Simulation summary

Q: What does r2SCAN give for a Pd dopant on a Ni site (PdNi) in NiZnAs in F$\bar{4}$3m, cubic (on 1 of 8 sublattice sites)?
A: The average DOS within approximately ±0.4 eV of the Fermi level is 0.403 states/eV per atom.

Task: estimate the M06-HF result for Hg$_2$Zn$_6$S$_5$Se$_3$ in R3m, rhombohedral.
Answer: calculated widest band gap in the vicinity of the Fermi level 5.785 eV and calculated gap between the highest occupied and lowest unoccupied levels 5.785 eV